According to r2SCAN-D4//ωB97X-D3(BJ), CHClI⁺ formation from gas-phase CHClBrI (e⁻ + CHClBrI → CHClI⁺ + Br + 2e⁻) has a reaction threshold energy from thermochemistry at 0 K of 10.39 eV.

According to DD-PBE0, interstitial F in a non-crystalline In-Ga-Zn mixed oxide (In:Ga:Zn = 5:1:3 by moles of metal) (EF at the CBM, referenced to ½F2) (remark: a learned potential made the glass; not checked against measurements) has a standard deviation of the formation energy over sites, charge state -1 of 0.29 eV.

At the B2GP-PLYP-D3(BJ)//ωB97X-D3(BJ) level, the electron-induced loss of a singly charged iodine cation from gas-phase GeBr2I leaving neutral GeBr2 and 2 free electrons (remark: not checked against measurements) shows a reaction threshold energy from thermochemistry at 0 K of 11.20 eV.

According to RPBE, the Σ27 (552)[1-10] symmetric tilt grain boundary in CsCl-type RuAl (remark: not checked against measurements) has a grain boundary energy of 1.524 J m-2.

At the rev-vdW-DF2 level, SiFI3 adsorbed on Si-terminated C54-TiSi2(111) (remark: this method missed its lab check on binding energies) shows a harmonic-oscillator adsorption free energy at 10 Pa, 200 °C of 0.68 eV, a harmonic-oscillator adsorption free energy at 10 Pa, 300 °C of 0.95 eV and a harmonic-oscillator adsorption free energy at 10 Pa, 400 °C of 1.21 eV.

At the r2SCAN+rVV10//rev-vdW-DF2 level, CH3CH(C)NCHCNC(CH2)CH2(ads) on Ni(111) (remark: the same calculation in rev-vdW-DF2 missed its lab check) shows a formation energy referenced to gas-phase CH4, NH3 and H2 of 9.93 eV.

At the transition-state theory on r2SCAN+rVV10 level, the reaction CF3COOH → C2O2F3* + H* on NH2/NH-terminated amorphous Si3N4 (4.3 NH2/nm², 4.3 NH/nm²) (in-plane cell area 1.16 nm², pressure of the gas 10 Pa) (remark: this method missed its lab check on sticking probabilities; its edge-sharing tetrahedra may be unusually reactive; no saddle was found; one patch of a glass that a learned potential made; the product can fall back, so it assumes a further step that takes 1 s; the slab has a lower form) shows a log10(net TOF / s⁻¹) at 150 °C, without competing reactions of 2.6, a log10(net TOF / s⁻¹) at 250 °C, without competing reactions of -0.5, a log10(net TOF / s⁻¹) at 350 °C, without competing reactions of -2.6 and a log10(net TOF / s⁻¹) at 450 °C, without competing reactions of -4.1.

According to r²SCAN, an O atom (bonded to 1 In, 1 Ga and 1 Zn at 1.78 to 2.12 Å) in amorphous In-Ga-Zn oxide (In:Ga:Zn = 1:3:2) (defect-free, quenched sample 2) (remark: such values missed their lab check; a learned potential made the glass) has a nuclear quadrupole coupling constant C_Q of ¹⁷O of 4.68 MHz and an EFG asymmetry parameter η of 0.87.